Calculated properties

r2SCAN with the coupling to phonons predicts that Ca2Pd4As3 (I-4m2) has a linear specific heat coefficient γ_el (r2SCAN, incl. any SOC correction) of 11.67 mJ/(mol K²).

r2SCAN with the coupling to phonons gives NdCu4Be (P-6m2) a linear specific heat coefficient γ_el (r2SCAN, incl. any SOC correction) of 14.71 mJ/(mol K²).

r2SCAN with the coupling to phonons predicts that Ti4BN2 (Cmcm) has a linear specific heat coefficient γ_el (r2SCAN, incl. any SOC correction) of 7.32 mJ/(mol K²).

r2SCAN with the coupling to phonons gives Ba2Zn (I4/mmm) a linear specific heat coefficient γ_el (r2SCAN, incl. any SOC correction) of 12.02 mJ/(mol K²).

r2SCAN with the coupling to phonons predicts that CaNiGe2 (Cmcm) has a linear specific heat coefficient γ_el (r2SCAN, incl. any SOC correction) of 5.68 mJ/(mol K²).

r2SCAN with the coupling to phonons predicts that NiZnAl4 (I41/amd) has a linear specific heat coefficient γ_el (r2SCAN, incl. any SOC correction) of 5.63 mJ/(mol K²).

Eliashberg theory (on r2SCAN's linear response, with PBEsol's spin-orbit correction) gives Pt3Te2 (R32) a linear specific heat coefficient γ_el (r2SCAN, incl. any SOC correction) of 5.07 mJ/(mol K²), a r2SCAN superconducting critical temperature from the anisotropic Eliashberg equations with any spin–orbit coupling (SOC) correction applied of 0.0 K, an electron-phonon coupling strength of 0.28, a T_c (isotropic Migdal–Eliashberg) of 0.0 K, a λ_ep⟨(ħω)²⟩ in r²SCAN, including any correction for spin–orbit coupling of 51 meV² and a logarithmic moment ω_log of the Eliashberg spectral function at the r2SCAN level, after any spin-orbit correction of 10.8 meV.

r2SCAN with the coupling to phonons predicts that Mo3B2 (P4/mbm) has a linear specific heat coefficient γ_el (r2SCAN, incl. any SOC correction) of 9.01 mJ/(mol K²).

Eliashberg theory (on r2SCAN's linear response, with PBEsol's spin-orbit correction) gives Sc4NiPt2 (R-3m) a linear specific heat coefficient γ_el (r2SCAN, incl. any SOC correction) of 8.90 mJ/(mol K²), a r2SCAN superconducting critical temperature from the anisotropic Eliashberg equations with any spin–orbit coupling (SOC) correction applied of 0.0 K, an electron-phonon coupling strength of 0.19, a T_c (isotropic Migdal–Eliashberg) of 0.0 K, a λ_ep⟨(ħω)²⟩ in r²SCAN, including any correction for spin–orbit coupling of 71 meV² and a logarithmic moment ω_log of the Eliashberg spectral function at the r2SCAN level, after any spin-orbit correction of 15.5 meV.

r2SCAN with the coupling to phonons gives Ag3SiS4 (I-42m) a linear specific heat coefficient γ_el (r2SCAN, incl. any SOC correction) of 36.24 mJ/(mol K²).